RPBE//rev-vdW-DF2 gives Rh(Me-amd) adsorbed on Rh(111) (Me-amd: N,N'-dimethylacetamidinate) (remark: the same calculation in rev-vdW-DF2 missed its lab check) a formation energy relative to Rh(s), CH$_{4}$(g), NH$_{3}$(g) and H$_{2}$(g) of 6.65 eV.
r2SCAN+rVV10//rev-vdW-DF2 predicts that the HCO adsorbate on Ru(0001) precovered with ethylcyclopentadienyl at an areal density of 1.3 nm⁻² (simulation cell of 1.59 nm² in the surface plane) (remark: the same calculation in rev-vdW-DF2 missed its lab check on clean surfaces; an adsorbed state may be short-lived) has a ΔE$_{f}$ (vs. CH$_{4}$(g), H$_{2}$O(g), H$_{2}$(g)) of 1.13 eV.
optB88-vdW//rev-vdW-DF2 predicts that CCHCCHO/Mo(321) (remark: the same calculation in rev-vdW-DF2 missed its lab check) has a ΔE$_{f}$ (vs. CH$_{4}$(g), H$_{2}$O(g), H$_{2}$(g)) of 2.64 eV.
HSE06 gives F interstitial in amorphous InGaZnO$_{4}$ (cooling rate 270 K/ps) (fluoride site in the -1 state, cation–F distances 2.09 Å (In), 2.14 Å (Zn), 2.35 Å (In), E$_{F}$ at the CB edge, vs. ½F$_{2}$) (remark: a learned potential made the glass; not checked against measurements; one site in one model) a formation energy in charge state -1 of -2.92 eV.